First-principles data

Task: estimate the PBEsol result for AgIn2Ni2Pd [Cmmm, no. 65] (remark: without LO-TO splitting).
Answer: highest-frequency Γ mode without LO–TO splitting 243 cm-1

Q: What does PBEsol give for F6MgTi [Fm-3m, no. 225]?
A: The lowest optical-branch frequency at the BZ center (negative for an imaginary mode) is 17.81 cm-1, the mean high-frequency relative permittivity is 2.231, the polarization-averaged long-wavelength refractive index is 1.494 and the Δn (n_e − n_o) is 0.000.